First-principles data

Within r²SCAN-L, tetragonal Li₂MgS₄Si [I4̄2m] is found to have a directionally averaged hole effective mass (harmonic mean) of 1.556 m_0.

Within GGA-PBEsol, rhombohedral C₆Cu₃LiNa₂ [R32] (remark: doubtful) is found to have a directionally averaged hole effective mass (harmonic mean) of 1.359 m_0.

Within rev-vdW-DF2, monoclinic GeS₂Se₂Sn [Cm] (+1% biaxial strain in the (100) plane) is found to have a directionally averaged hole effective mass (harmonic mean) of 0.724 m_0, an E_strained − E_unstrained of 1.803 meV atom⁻¹ and an average of the two in-plane principal stresses (tension taken as positive) of 1.289 GPa.

Within GGA-PBEsol, orthorhombic Ba₂S₆SnW [Pmn2₁] (remark: doubtful: the gap is so narrow that the bands may be inverted) is found to have a directionally averaged hole effective mass (harmonic mean) of 0.915 m_0.